Simulation summary

Within LAK on r2SCAN geometries, a Zn atom (bonded to 4 O at 1.95 to 1.99 Å) (the higher in coupling of 2 such) in amorphous In-Zn mixed oxide with a molar In-to-Zn ratio of 1:2 (pristine, quenched model 7) (remark: such values missed their lab check; a learned potential made the glass) is found to have a ⁶⁷Zn quadrupole coupling constant (C_Q) of 22.1 MHz.
A Zn atom (bonded to 4 O; 3.99 Å from the defect) at interstitial H (charge -1; as a hydroxyl; nearest metals Zn at 2.4 Å, Zn at 2.5 Å, Zn at 2.6 Å, Zn at 2.8 Å and In at 3.3 Å) in amorphous In-Zn mixed oxide with a molar In-to-Zn ratio of 1:1 was studied in LAK on r2SCAN geometries (remark: such values missed their lab check; a learned potential made the glass; it may ionize in a larger cell; metals trap two of the electrons, and in HSE06 such forms are almost never as stable as charge +1), where its ⁶⁷Zn quadrupole coupling constant (C_Q) equals 36.9 MHz.
Within HSE06 on r2SCAN geometries, a Zn atom (with a share of the trapped electrons; neighbours O at 1.89, 1.95 and 2.11 Å; nearest metal Ga at 2.45 Å; 1.95 Å from the defect) at an O vacancy (charge 0; the missing O was bonded to 1 In, 1 Ga and 2 Zn; nearest metals Ga at 1.3 Å, Zn at 1.8 Å, Zn at 1.9 Å, In at 2.4 Å and In at 3.3 Å) in amorphous indium gallium zinc oxide with an atomic ratio of In:Ga:Zn = 2:3:1 (remark: such values missed their lab check; a learned potential made the glass) is found to have a ⁶⁷Zn quadrupole coupling constant (C_Q) of 26.9 MHz and a quadrupolar asymmetry of 0.50.
Within r2SCAN with semicore states, a Zn atom (bonded to 4 O at 1.95 to 2.03 Å) in amorphous In-Ga-Zn oxide (In:Ga:Zn = 1:1:2) (defect-free, quenched sample 8) (remark: such values missed their lab check; a learned potential made the glass) is found to have a ⁶⁷Zn quadrupole coupling constant (C_Q) of -12.9 MHz.
Within HSE06 on r2SCAN geometries, a Zn atom (neighbours O at 1.97, 2.01, 2.02 and 2.02 Å; nearest metal Zn at 2.93 Å; 2.94 Å from the defect) at interstitial H (charge +1; as a hydroxyl; nearest metals Zn at 2.3 Å, Zn at 2.4 Å, Zn at 2.5 Å, Zn at 2.5 Å and Zn at 2.8 Å) in amorphous In-Zn mixed oxide with a molar In-to-Zn ratio of 1:5 (remark: such values missed their lab check; a learned potential made the glass) is found to have a ⁶⁷Zn quadrupole coupling constant (C_Q) of 11.9 MHz and a quadrupolar asymmetry of 0.81.
A Zn atom (bonded to 4 O; 3.53 Å from the defect) (the higher in coupling of 2 such) at an O vacancy (charge 0; the missing O was bonded to 3 In; nearest metals In at 1.9 Å, In at 2.0 Å, In at 2.6 Å, Ga at 2.7 Å and Ga at 3.2 Å) in amorphous In-Ga-Zn oxide (In:Ga:Zn = 2:1:3) was studied in HSE06 on r2SCAN geometries (remark: such values missed their lab check; a learned potential made the glass; the sign means little, as η is near 1), where its ⁶⁷Zn quadrupole coupling constant (C_Q) equals 26.1 MHz.
A Zn atom (bonded to 4 O; to 5 O without the defect; 2.68 Å from the defect) at an O vacancy holding one H (charge +1; as H on metal; the missing O was bonded to 3 In and 1 Zn; nearest metals In at 1.9 Å, In at 2.3 Å, In at 2.3 Å, Zn at 2.7 Å and In at 3.3 Å) in amorphous In-Zn mixed oxide with a molar In-to-Zn ratio of 2:1 was studied in HSE06 on r2SCAN geometries (remark: such values missed their lab check; a learned potential made the glass), where its ⁶⁷Zn quadrupole coupling constant (C_Q) equals 30.5 MHz.
A Zn atom (bonded to 4 O; 3.86 Å from the defect) at an O vacancy with one H 2.1 Å away (charge -1; as H on metal; the missing O was bonded to 2 In and 2 Zn; the metals nearest to the vacant site are Zn at 1.7 Å, In at 2.0 Å, Zn at 2.3 Å, In at 2.6 Å and Zn at 2.6 Å) in amorphous In-Zn oxide (In:Zn = 1:3) was studied in r2SCAN (remark: such values missed their lab check; a learned potential made the glass; it may ionize in a larger cell; metals trap two of the electrons, and in HSE06 such forms are almost never as stable as charge +1), where its ⁶⁷Zn quadrupole coupling constant (C_Q) equals 14.2 MHz and its quadrupolar asymmetry equals 0.31.
Within r2SCAN, a Zn atom (bonded to 5 O; 3.43 Å from the defect) at an O vacancy (charge +2; the missing O was bonded to 2 Ga and 1 Zn; nearest metals Ga at 1.9 Å, Zn at 2.6 Å, Ga at 2.6 Å, Ga at 3.3 Å and Zn at 3.4 Å) in amorphous In-Ga-Zn oxide (In:Ga:Zn = 1:3:2) (remark: such values missed their lab check; a learned potential made the glass) is found to have a ⁶⁷Zn quadrupole coupling constant (C_Q) of -33.4 MHz and a quadrupolar asymmetry of 0.40.
Within r2SCAN, a Zn atom (bonded to 4 O; 2.73 Å from the defect) at an O vacancy (charge +2; the missing O was bonded to 1 Ga and 2 Zn; nearest metals Ga at 2.4 Å, Zn at 2.7 Å, Zn at 2.7 Å, Zn at 2.7 Å and Zn at 2.8 Å) in amorphous Ga-Zn mixed oxide with a molar Ga-to-Zn ratio of 1:5 (remark: such values missed their lab check; a learned potential made the glass) is found to have a ⁶⁷Zn quadrupole coupling constant (C_Q) of -13.8 MHz and a quadrupolar asymmetry of 0.42.
Within LAK on r2SCAN geometries, a Zn atom (bonded to 4 O at 1.96 to 2.10 Å) in amorphous In-Ga-Zn oxide (In:Ga:Zn = 1:1:4) (defect-free, quenched sample 6) (remark: such values missed their lab check; a learned potential made the glass) is found to have a ⁶⁷Zn quadrupole coupling constant (C_Q) of 18.0 MHz.
Within r2SCAN, a Zn atom (bonded to 4 O; 3.81 Å from the defect) at an O vacancy holding one H (charge -1; as H on metal; the missing O was bonded to 1 Ga and 2 Zn; nearest metals Zn at 1.5 Å, Zn at 2.1 Å, Ga at 2.7 Å, Ga at 2.9 Å and Ga at 3.4 Å) in amorphous Ga-Zn oxide (Ga:Zn = 1:1) (remark: such values missed their lab check; a learned potential made the glass; metals trap two of the electrons) is found to have a ⁶⁷Zn quadrupole coupling constant (C_Q) of 33.8 MHz and a quadrupolar asymmetry of 0.38.